Formula	Space group	System	Method	Remark	Result
Be$_{3}$ZnTe$_{4}$	P$\bar{4}$3m, No. 215	-	B1WC	-	atomic volume 23 Å³/atom
ThNAt	P4/nmm, No. 129	atomically thin sheet, 2 monolayers	MS0	-	VBM depth below vacuum 5.7 eV
Sr$_{2}$NiH$_{5}$(100)	I4mm, No. 107	5.2 Å thick layer	r2SCAN+rVV10	-	specific surface energy 0.9 J/m^2
Sr2Mg6Sn3	P-62m	-	PBEsol	-	atomic volume 28 Å³/atom
Ni$_{5}$O$_{8}$	C2/m, No. 12	-	r2SCAN	not the ground state	heat of formation -1.0 eV atom⁻¹
LiInSi2O6	C2/c	(001) surface, 7.6 Å film	r2SCAN+D3(BJ)	doubtful: the cell's symmetry or starting geometry may have kept it from a lower structure	specific surface energy 1.7 J/m^2
SrCa$_{2}$Zn$_{2}$Si$_{2}$	R$\bar{3}$m, No. 166	Va$_{\mathrm{Zn}}^{×}$, cell size N$_{atoms}$ = 28	PBEsol	-	electronic DOS in a window of about ±0.4 eV centered on the Fermi energy 0.530 states/eV per atom
ordered MnClBr$_{0.5}$I$_{0.5}$	Cm, No. 8	-	rVV10	-	maximum local spin moment 4.473 μB
LuScHfO$_{5}$	Cmc2$_{1}$, No. 36	Hf$_{\mathrm{Sc}}^{×}$, cell size N$_{atoms}$ = 32	r2SCAN	-	theoretical maximum gap around the Fermi energy 5.130 eV; theoretical energy gap between occupied and unoccupied states 0.000 eV
Ga2AlP2Sb	Imm2	-	PET-MAD-S 1.6 (machine-learned potential)	-	G$_{Hill}$ 39.97 GPa; modulus of elasticity (Hill average) 100.1 GPa; Poisson's ratio ν$_{H}$ in the Hill approximation 0.252; estimated Vickers hardness (empirical correlation) 6.035 GPa; polycrystalline P-wave velocity 5.338 km/s; S-wave velocity of the polycrystalline material 3.075 km/s
GaAlS$_{3}$	Cmc2$_{1}$, No. 36	atomically thin sheet, 2 monolayers	TASK	doubtful	effective mass of electrons 0.32 mₑ
Zr$_{6}$CI$_{12}$	R$\bar{3}$, No. 148	H$_{\mathrm{i}}^{×}$, cell size N$_{atoms}$ = 38	HSE06	-	maximum host-atom displacement 0.246 angstrom